Computed values

## intermetallic VNiGa2 [P4/mmm]
hybrid DFT (HSE06) results
calculated electronic band gap: 0.00 eV